Within r²SCAN+rVV10, the band of the rock of CH3 bonded to N (the 2nd highest in wavenumber of 3 such; one mode per cell) at the reacting site after the step SiMe3(NMe2) → SiMe3* + NMe2* on bare p(2x2) Si(100) slab with buckled Si–Si dimers (lateral cell size 1.2 nm²) (remark: not checked against measurements; this method's intensities are noisy on Si and Ge, and weak ones by twofold or more; the product may have lower forms) is found to have an I_IR per cell (E ⊥ surface) of 1.9 km/mol.
The band of the bend of OH bonded to Si (mixed with the motion of the slab's own bonds; Si-O stretch of OH bonded to Si; the higher in wavenumber of 2 such; 3 modes per cell) at the reacting site before the step O-H* + Mo(NtBu)2(NMe2)2 → O-Mo(NtBu)2(NMe2)* + HNMe2 on low-cristobalite SiO2(101) (single-silanol coverage: 4.9 nm⁻²) (lateral cell size 1.6 nm²) was studied in DFT-PBEsol (remark: not checked against measurements), where its I_IR per cell (E ⊥ surface) equals 31 km/mol.
Within rev-vdW-DF2, the band of the O-H stretch of OH bonded to Ge (4 modes per cell) at the reacting site before the step O-H* + HfCl4 → O-HfCl3* + HCl on germanium (100)-(2×1) surface with one OH group and one hydrogen atom per dimer and the groups lined up on one side of the row (lateral cell size 1.3 nm²) (remark: not checked against measurements) is found to have an I_IR per cell (E ⊥ surface) of 59 km/mol.
Within DFT-PBEsol, the band of the symmetric C-H stretch of CH3 bonded to Si (the higher in wavenumber of 2 such; one mode per cell) at the reacting site after the step O-H* + SiMe2(NMe2)2 → O-SiMe2(NMe2)* + HNMe2 on hydroxylated monoclinic HfO2(-111), with 2.3 terminal OH and 2.3 bridging OH per nm² (1.3 nm² cell) (remark: not checked against measurements; the product may have lower forms; rough, from few k-points) is found to have an IR intensity per cell summed over both in-plane directions of 0.0 km/mol.
The band of the umbrella of CH3 bonded to N (mixed with the antisymmetric deformation of CH3 bonded to N; 6 modes per cell) at the reacting site after the step N-H* + Hf(NMe2)4 → N-Hf(NMe2)3* + HNMe2 on AlN(10-10) with all Al on-top sites singly occupied by NH2 and all N on-top sites by H (lateral cell size 0.9 nm²) was studied in DFT-PBEsol (remark: not checked against measurements; the product may have lower forms), where its I_IR per cell (E ⊥ surface) equals 0.3 km/mol.
The band of the rock of CH3 bonded to Si (mixed with the antisymmetric Si-C stretch of CH3 bonded to Si; the 3rd highest in wavenumber of 3 such; one mode per cell) at the reacting site after the step N-H* + SiMe2(NMe2)2 → N-SiMe2(NMe2)* + HNMe2 on β-phase Si3N4 (0001) surface with areal densities of 6.0 NH2/nm² and 6.0 NH/nm² (lateral cell size 1.5 nm²) was studied in r²SCAN+rVV10 (remark: not checked against measurements; the product may have lower forms), where its I_IR per cell (E ⊥ surface) equals 0.0 km/mol.
The band of the Si-H stretch of SiH bonded to Ge and two Si (mixed with the Si-H stretch of SiH bonded to two Ge and Si; one mode per cell) on dimerized 2×1 (100) surface of Si0.5Ge0.5 with one hydrogen atom chemisorbed on each dimer atom (lateral cell size 1.2 nm²) was studied in DFT-PBEsol (remark: not checked against measurements; one random arrangement of the alloy; rough, from few k-points), where its IR intensity per cell summed over both in-plane directions equals 35 km/mol.
The band of the O-H stretch of hydrogen-bonded OH bonded to two Al (one mode per cell) at the reacting site after the step O-H* + MoOCl4 → O-MoOCl3* + HCl on (0001)-oriented α-Al2O3 with a hydroxylated surface (15.3 bridging OH sites/nm²) (lateral cell size 1.4 nm²) was studied in DFT-PBEsol (remark: not checked against measurements; the product may have lower forms), where its I_IR per cell (E ⊥ surface) equals 1.6 km/mol.
The band of the Sn-F stretch of F bonded to Sn (6 modes per cell) on fluorinated rutile SnO2(110), with 4.7 terminal F and 4.7 bridging F per nm² (lateral cell size 1.3 nm²) was studied in rev-vdW-DF2 (remark: not checked against measurements), where its I_IR per cell (E ⊥ surface) equals 120 km/mol.
Within rev-vdW-DF2, the band of the umbrella of SiH3 bonded to Si (one mode per cell) at the reacting site after the step SiH4(g) → SiH3* + H* (at an atom of a step's edge and the lower terrace's nearest (bare Si and bare C); with very narrow terraces) on otherwise H-covered 4H-SiC(000-1) with bilayer steps (2.6 nm² cell) (remark: not checked against measurements; the product may have lower forms) is found to have an I_IR per cell (E ⊥ surface) of 47 km/mol.